First-principles data

## amorphous Al2O3 film surface with an areal OH density of 7.2/nm², reaction O-[C3H9Si]* + AlMe3 → O-AlMe2* + [C3H9Si]Me (AlMe3 = trimethylaluminium) at a full inhibitor layer of (dimethylamino)trimethylsilane (bound by SiMe3(NMe2) + H* → SiC3H9* + C2H7N; 2.7 per nm²), less one molecule per cell,, 1.11 nm² cell, gas at 10 Pa
transition-state theory on HSE06-D3(BJ)//r2SCAN+rVV10 results
remark: not checked against measurements; from a constrained structure, not a true saddle; one patch of a glass that a learned potential made; the slab has a lower form; with estimated vibrations
log10(k/s⁻¹) from the adsorbed state at 250 °C: -7.1

## reaction AlF3(C2H4)(g) + e⁻ → AlF3⁻(g) + C2H4(g)
B2GP-PLYP-D3(BJ)//ωB97X-D3(BJ) results
remark: not checked against measurements
thermodynamic threshold (T = 0 K): -0.25 eV

## amorphous InGaZnO4, O atom (bonded to 3 In and 1 Zn; 2.59 Å from the defect) at an O vacancy holding one H (charge -1; as H on metal; the missing O was bonded to 2 In and 2 Zn; nearest metals Zn at 1.6 Å, Zn at 2.2 Å, In at 2.3 Å, In at 2.6 Å and Zn at 3.1 Å)
DFT-r2SCAN results
remark: such values missed their lab check; a learned potential made the glass; it may ionize in a larger cell; metals trap two of the electrons, and in HSE06 such forms are almost never as stable as charge +1; includes a lasting rearrangement of the glass; the sign means little, as η is near 1
nuclear quadrupole coupling constant C_Q of ¹⁷O: 3.06 MHz
η (EFG): 0.95

## Cu adatom on free-standing 1H-phase MoS2 monolayer with three missing S columns about a single ring, where it lands, in a periodic sheet of 75 atoms
r2SCAN+rVV10 results
HOMO energy relative to the vacuum level on the atom's side: -5.62 eV
lowest unoccupied eigenvalue aligned to the electrostatic vacuum potential on the atom's side: -5.25 eV

## gas-phase reaction SnH3(OtBu) → SnH2 + tBuOH
r2SCAN-D4//PBE0-D3(BJ) results
remark: not checked against measurements
ΔH^‡(298 K), single step: 173.7 kJ/mol

## the gas-phase ligand exchange Ru(Me-amd)2(CO)2 + Si2H6 → RuH(Me-amd)(CO)2 + CH3NC(CH3)N(CH3)SiH2SiH3, Me-amd: N,N'-dimethylacetamidinate
r2SCAN-D4//ωB97X-D3(BJ) results
remark: not checked against measurements
298 K enthalpy of the transition structure for elementary step 1 of 2 on the singlet PES relative to infinitely separated reactants: 56.3 kJ/mol

## Si, Ca at a substitutional site
DFT-HSE06 results
remark: a charge may not be stable; not converged with the cell's size
transition level ε(+/0) measured from the VBM: 0.45 eV
transition level ε(+/0) measured down from the CBM: 0.69 eV
transition level ε(0/-) measured from the VBM: 0.60 eV
transition level ε(0/-) measured down from the CBM: 0.54 eV
transition level ε(-/2-) measured from the VBM: 0.92 eV
transition level ε(-/2-) measured down from the CBM: 0.23 eV

## NiAl(110) surface carrying 1.1 adsorbed fluorine atoms per nm², with no adsorbates beforehand, reaction F(g) → F(surface), 0.92 nm² cell
rev-vdW-DF2//r2SCAN+rVV10 results
remark: r2SCAN+rVV10 missed its lab check
average reaction energy from zero to this coverage: -4.86 eV

## model native oxide of W: a-WO3, 4.1 OH nm⁻², reaction O-H* + Ru(EtCp)(NC4H4) → O-Ru(NC4H4)* + EtCpH (Ru(EtCp)(NC4H4) = (ethylcyclopentadienyl)(pyrrolyl)ruthenium), 1.46 nm² cell
HSE06-D3(BJ)//r2SCAN+rVV10 results
remark: r2SCAN+rVV10 missed its lab check on barriers; a lower path may exist; one patch of a glass that a learned potential made
ETS − EIS, with the adsorbed state as initial state (IS): 1.61 eV
ΔETS (vs. separated reactants): 0.02 eV

## second intermediate in the aqueous cleavage of the Si-O bond of Si(OSiH3)F2-OSiH3 (a cluster model of SiO2) by water (helped by NH4⁺), 3 further explicit waters, etchant at 1 mol/L, associative path; at this point: adduct
ωB97M-V/SMD//B3LYP-D4 results
Wiberg bond index of the Si–O bond to the leaving group: 0.70
IAO atomic charge at the Si centre: 1.95 e
charge of the departing O atom in the intrinsic atomic orbital basis: -1.02 e

## low-k organosilicate glass (SiCOH) with a 1:1 CH3:Si ratio (Si22C22O33H66 supercell), reaction Si-CH3 + HF → Si-F + CH4 of one molecule with one Si-CH3 bond, at one 1.84 Å bond picked as typical, with the attacked Si bonded to 3 O and 1 C, and the leaving C to 3 H and 1 Si at angles of 110°, 111° and 112° to the bond
rev-vdW-DF2 on r2SCAN+rVV10 geometries results
remark: barely checked against measurements; the glass is a bond-switching model; probably about 0.2 eV too low, to judge by coupled cluster on molecules
transition-state energy relative to the gas-phase molecule and pristine glass: 1.45 eV
activation barrier ΔE‡ referenced to the molecule's most stable precursor state at the bond: 1.91 eV

## amorphous MoO3 with 4.1 × 10¹⁴ OH/cm² (model of Mo native oxide), tricarbonyl(trimethylenemethane)ruthenium adsorbed on a full inhibitor layer of (dimethylamino)trimethylsilane (bound by SiMe3(NMe2) + H* → SiC3H9* + C2H7N; 2.7 per nm²), less one molecule per cell,, 1.46 nm² cell
optB88-vdW//r2SCAN+rVV10 results
remark: not checked against measurements; a structure isn't fully relaxed; one patch of a glass that a learned potential made
molecular ΔE_ads (negative for binding): -1.13 eV